When the reaction phenol → C6H5O* + H* (by C-H scission) on bare Mo(110) slab (1.12 nm² cell) is calculated with optB88-vdW//r2SCAN+rVV10 (remark: r2SCAN+rVV10 missed its lab check on barriers), the activation barrier (from the adsorbed state) is 0.92 eV and the transition-state energy (relative to the separated reactants) is -1.56 eV. When the reaction H(surface) + 1/2 Cl2(g) → Cl(surface) + 1/2 H2(g) on Si(111), with one H on each top Si atom, after replacing 2.6 H per nm² by Cl (1.15 nm² cell) is calculated with HSE06//r2SCAN+rVV10 (remark: r2SCAN+rVV10 missed its lab check on metals), the mean reaction energy (from zero up to this coverage) is -1.64 eV.